First-principles data

| Crystal | Space group | System | Method | Result |
|---|---|---|---|---|
| Rb₂NiSe₃ | I4/mmm, No. 139 | - | r2SCAN meta-GGA | density 3.84 g/cm³; energy above competing phases 191 meV/atom; cohesive energy 2.99 eV/atom; states at Fermi level 0.28 per eV per atom |
| K₄CdAsP | P2₁/m, No. 11 | - | r2SCAN meta-GGA | density 2.39 g/cm³; energy above competing phases 0 meV/atom; cohesive energy 2.05 eV/atom |
| K₂Pt₃HfTe₂S₄ | C2/m, No. 12 | - | r2SCAN+rVV10 | density 6.87 g/cm³; cohesive energy 4.61 eV/atom |
| Ho₄Os₇Si₆ | Im-3m, No. 229 | - | r2SCAN meta-GGA | density 13.01 g/cm³; states at Fermi level 0.80 per eV per atom |
| Zr₂AgSi | P-1, No. 2 | - | r2SCAN meta-GGA | density 6.98 g/cm³; energy above competing phases 38 meV/atom; cohesive energy 5.31 eV/atom; states at Fermi level 0.45 per eV per atom |
| Ni₃InIO₈ | R-3m, No. 166 | - | r2SCAN+U | density 4.95 g/cm³ |
| Ti₂OsO₆ | P2₁/c, No. 14 | - | r2SCAN+U | density 6.72 g/cm³; energy above competing phases 32 meV/atom |
| NiNb₈Si₂Te₈ | I222, No. 23 | - | r2SCAN+rVV10 | density 6.73 g/cm³; energy above competing phases 31 meV/atom; cohesive energy 5.32 eV/atom; states at Fermi level 0.27 per eV per atom |
| SrSc2SiO6 | P-1 | - | r2SCAN meta-GGA | density 3.61 g/cm³; energy above competing phases 152 meV/atom; cohesive energy 6.57 eV/atom |
| K₃SmSb₂ | I-42d, No. 122 | - | HSEsol | density 3.52 g/cm³; energy above competing phases 115 meV/atom |
| NaCe₂Cl₆ | P4₂/m, No. 84 | - | r2SCAN+U | density 4.01 g/cm³; energy above competing phases 150 meV/atom |
| NaSnSiN₃ | Cc, No. 9 | spin polarisation off | r2SCAN+rVV10 | density 4.59 g/cm³; cohesive energy 4.63 eV/atom |
| Y₄CoSi₂ | C2, No. 5 | - | r2SCAN meta-GGA | density 4.62 g/cm³; energy above competing phases 176 meV/atom; cohesive energy 4.81 eV/atom; states at Fermi level 0.37 per eV per atom |
| MnZr₃N₅ | P2₁/c, No. 14 | - | r2SCAN meta-GGA | density 5.69 g/cm³; energy above competing phases 18 meV/atom; cohesive energy 6.43 eV/atom |
| ScHfNSe₂ | R-3m, No. 166 | spin polarisation off | r2SCAN+rVV10 | density 6.91 g/cm³; cohesive energy 6.13 eV/atom |
| LaPtIn | P-62m, No. 189 | - | r2SCAN meta-GGA | density 10.35 g/cm³; energy above competing phases -62 meV/atom; cohesive energy 5.11 eV/atom; states at Fermi level 0.79 per eV per atom |
| GaSnTaO₆ | P-1, No. 2 | - | r2SCAN+rVV10 | density 7.84 g/cm³; energy above competing phases 23 meV/atom; cohesive energy 6.01 eV/atom |
| NaCrP2S6 | Fdd2 | - | r2SCAN meta-GGA | density 2.31 g/cm³; energy above competing phases 16 meV/atom; cohesive energy 3.62 eV/atom |
| Pt3RhO5 | Pm | - | r2SCAN meta-GGA | density 11.43 g/cm³; energy above competing phases 69 meV/atom; cohesive energy 4.66 eV/atom; states at Fermi level 0.38 per eV per atom |
| Sn₂OS₃ | P2₁/m, No. 11 | - | r2SCAN+rVV10 | density 4.53 g/cm³; energy above competing phases 88 meV/atom; cohesive energy 3.96 eV/atom |
| Mg3Rh2H12 | Pn-3 | - | r2SCAN meta-GGA | density 3.43 g/cm³; energy above competing phases 9 meV/atom; cohesive energy 2.91 eV/atom |
| Ti₃CrC | P-4m2, No. 115 | - | r2SCAN meta-GGA | density 4.89 g/cm³; energy above competing phases 41 meV/atom; cohesive energy 5.44 eV/atom; states at Fermi level 0.51 per eV per atom |
| Mg3SnP2Se2 | P3m1 | - | r2SCAN+rVV10 | density 3.32 g/cm³; energy above competing phases 108 meV/atom; cohesive energy 3.51 eV/atom |
| Cs5Ni2Fe3O10 | I-42d | - | r2SCAN+U | density 5.06 g/cm³; energy above competing phases 28 meV/atom |